## La₅Ag₂Sn [No. 140]
GGA-PBEsol results
remark: without LO-TO splitting
highest phonon wavenumber at q = 0 (without LO–TO splitting): 128 1/cm

## C₁₆H₁₅ [No. 2], at 1.5 GPa
r2SCAN+D3(BJ) results
remark: without LO-TO splitting
highest phonon wavenumber at q = 0 (without LO–TO splitting): 3206 1/cm

## KH3Cu2S2O10 [C2/m]
SevenNet-0 (machine-learned potential) results
remark: without LO-TO splitting
highest phonon wavenumber at q = 0 (without LO–TO splitting): 3447 1/cm

## Ni2PdCuIn2 [P-6m2]
GGA-PBEsol results
remark: without LO-TO splitting
highest phonon wavenumber at q = 0 (without LO–TO splitting): 243 1/cm

## MgGeTl2In2O8 [Cm]
SevenNet-0 (machine-learned potential) results
remark: without LO-TO splitting
highest phonon wavenumber at q = 0 (without LO–TO splitting): 598 1/cm

## Ti₃MoRu₂ [No. 123]
SevenNet-0 (machine-learned potential) results
remark: without LO-TO splitting
highest phonon wavenumber at q = 0 (without LO–TO splitting): 235 1/cm

## PtAu₂Ag₄ [No. 65]
MACE-MPA-0 (machine-learned potential) results
remark: without LO-TO splitting
highest phonon wavenumber at q = 0 (without LO–TO splitting): 158 1/cm

## Au₂TeS [No. 36]
MACE-MPA-0 (machine-learned potential) results
remark: without LO-TO splitting
highest phonon wavenumber at q = 0 (without LO–TO splitting): 261 1/cm